Formula; Space group; System; Functional; Result
bromellite (BeO); -; +1.6% strain applied along the [0001] axis; PBEsol+D3(BJ); "total energy per atom referenced to zero strain 2.563 meV atom⁻¹; uniaxial stress (tension positive) 7.275 GPa"
SnPbGe2; No. 25; under biaxial strain of -2.4% in the (100) plane, other dimensions fixed; PET-OMAD-S (machine-learned potential); "total energy per atom referenced to zero strain 11.47 meV atom⁻¹; mean in-plane stress σ_∥ (positive = tensile) -2.698 GPa"